Computed values

Formula	Symmetry	System	Theory	Remark	E_surf [J/m2]
hexagonal NiCu	P-6m2	(11-20) slab, 7.4 Å film	SevenNet-l3i5 (machine-learned potential)	-	1.9
AlN	Fm-3m	(001) surface, 22.2 Å film	LDA	doubtful: it includes the strain energy of another functional's geometry	1.7
rhombohedral ordered ZnS0.6Se0.4	R3m	(11-20) slab, 7.7 Å film	PBE	doubtful: it includes the strain energy of another functional's geometry	0.3
orthorhombic ordered Hf0.5Zr0.5Si	Pmc21	(010) slab, 15.9 Å film	PBE	-	2.3
CrSb2	Pnnm	(010) surface, 6.9 Å film	SevenNet-0 (machine-learned potential)	not the ground state	0.6
orthorhombic manganese phosphide	Pnma	(001) slab, 11.7 Å film	rVV10	doubtful: it includes the strain energy of another functional's geometry	2.1
trigonal Pb3S2Se	P-3m1	(10-10) slab, 7.3 Å film	SevenNet-0 (machine-learned potential)	-	0.3
cubic HgLi3	Fm-3m	(110) slab, 6.9 Å film	PET-OMAD-S (machine-learned potential)	-	0.6
monoclinic Cr3Fe2	C2/m	(100) slab, 17.1 Å film	PET-OMat-S (machine-learned potential)	-	3.0
orthorhombic YVSi2	Pmc21	(110) slab, 9.2 Å film	PBEsol	doubtful: it includes the strain energy of another functional's geometry	1.3
R-manganese dioxide	-	(100) slab, 4.5 Å film	r2SCAN	not the ground state; doubtful: it includes the strain energy of another functional's geometry	1.2
trigonal ordered Sn0.25Si0.75C	P3m1	(11-20) slab, 6.4 Å film	MACE-MPA-0 (machine-learned potential)	-	1.8
monoclinic Ni2PAsS2	P21	(001) slab, 5.6 Å film	PET-OMat-S (machine-learned potential)	-	0.4
orthorhombic GeSc2Se2Te2	Imm2	(100) slab, 8.4 Å film	revTPSS	doubtful: it includes the strain energy of another functional's geometry	0.3
tetragonal Zr2N	P42/mnm	(001) slab, 4.9 Å film	r2SCAN	doubtful: it includes the strain energy of another functional's geometry	2.3
tetragonal BaNiS2	P4/nmm	(100) slab, 6.5 Å film	PBEsol	-	0.7
vacancy-ordered double perovskite Rb2PdCl6	Fm-3m	(111) surface, 11.4 Å film	SCAN	doubtful: it includes the strain energy of another functional's geometry	0.1
Al3PAsSb	P3m1	(11-20) surface, 8.2 Å film	MACE-MPA-0 (machine-learned potential)	-	0.5
EuGe2-type calcium disilicide	-	(11-20) slab, 7.8 Å film	PBE	-	0.8
hexagonal CoNi3	P63/mmc	(0001) slab, 6.0 Å film	MACE-MPA-0 (machine-learned potential)	-	2.1
tetragonal NaPd3	I4/mmm	(100) slab, 7.9 Å film	PBEsol	-	1.0
monoclinic ordered Sn0.5Ge0.5O2	P21/c	(010) slab, 9.4 Å film	PBE	-	0.9
delta-hafnium nitride	-	(110) slab, 6.4 Å film	PBE	doubtful: it includes the strain energy of another functional's geometry	2.8
tetragonal In2BAlN4	I-4	(100) slab, 11.4 Å film	r2SCAN	-	2.5
rhombohedral InBNAs	R3m	(11-20) slab, 5.2 Å film	PET-MAD-S 1.6 (machine-learned potential)	-	0.9
L12-ordered Fe3Pt	-	(111) slab, 8.6 Å film	PBEsol	doubtful: it includes the strain energy of another functional's geometry	2.3
Mg3Cd	P63/mmc	(10-11) surface, 7.4 Å film	LDA	-	0.8
NiCuAl3	P-3m1	(11-20) surface, 4.1 Å film	r2SCAN	-	1.5
rhombohedral Fe3Ni2	R-3m	(0001) slab, 12.3 Å film	EAM (force field)	-	2.0
LaAgF4	R-3m	(11-20) surface, 8.3 Å film	PBEsol	-	0.4
monoclinic TaW6	C2/m	(001) slab, 14.0 Å film	SevenNet-0 (machine-learned potential)	-	4.0
ZrTiO4	C2/m	(100) surface, 15.2 Å film	PBEsol+U	doubtful: it includes the strain energy of another functional's geometry	1.2